compound	symmetry	system	theory	result
U2W	I4/mmm, No. 139	-	optPBE-vdW	volume 19.6 Å³ per atom
Ca2AgAuAs2	Amm2, No. 38	-	r²SCAN	volume 22.4 Å³ per atom
Ba2CoAuN2	Pmmm, No. 47	-	MACE-MPA-0 (machine-learned potential)	elastic Debye temperature 218.1 K
Mg4Ce2PtCu	Amm2, No. 38	+1.12% shear strain between [100] and [010]	GGA-PBEsol	magnetic moment 0.21 μB per atom